HISS run on monoclinic HfO2 [P2_1/c, monoclinic], (Li_i + Ti_Hf) complex, net magnetization 1 μB (q = +2), 0 μB (q = +1) (remark: the same atoms are lower as another defect; the host also self-traps holes; such barriers missed their lab check, and real ones can be far lower) finished: height of the crossing point above the initial-state minimum in the configuration coordinate diagram, hole capture at q = +1 = 0.07 eV, Marcus barrier for hole capture in charge state +1 = 0.07 eV